DFT results

We ran strained cells' levels (r2SCAN, without spin-orbit coupling) on La2Mo3O12 [C2/c] and found that its deformation potential constant E_1 for electrons is 0.9 eV.
When GdVO4 [I41/a] is calculated with r2SCAN meta-GGA, the MFP below which phonons contribute 50% of κ_lat at 300 K (r²SCAN, BTE) is 31.8 nm and the four-phonon scattering fraction for heat-carrying modes at 300 K from the Boltzmann transport equation with r2SCAN is 3.2 %.
We ran strained cells' levels (r2SCAN, without spin-orbit coupling) on CsLuZnTe3 [Cmcm] and found that its deformation potential constant E_1 for electrons is 1.9 eV.
We ran r2SCAN meta-GGA on CaV2O6 [C2/m] and found that its r2SCAN phonon thermal conductivity in the a direction at 300 K from Boltzmann transport theory is 2.09 W/m-K, its b-axis lattice thermal conductivity at 300 K from the Boltzmann transport equation with r2SCAN is 6.77 W/m-K, its κ_ph ∥ c (300 K, BTE, r2SCAN) is 3.56 W/m-K, its MFP below which phonons contribute 50% of κ_lat at 300 K (r²SCAN, BTE) is 6.7 nm, its isotope-pure κ_ph at T = 300 K, averaged over directions (BTE, r2SCAN) is 4.09 W/m-K and its four-phonon scattering fraction for heat-carrying modes at 300 K from the Boltzmann transport equation with r2SCAN is 20.9 %.
We ran r2SCAN meta-GGA on the (015) surface of HfNb2Mo [Immm] and found that its work function φ is 3.9 eV.
When CaCuInTe3 [P1, No. 1] is calculated with r2SCAN+rVV10, the magnetic moment per atom is 0.0 Bohr magnetons per atom.
When Mg2InSbN4 [Pmn2_1, No. 31] is calculated with r2SCAN+rVV10, the G-modulus is 64 GPa and the Young's modulus is 165 GPa.
When the Ti6In2O (401) surface [C2/m, No. 12] is calculated with r2SCAN meta-GGA, the specific surface energy is 1.6 J m⁻².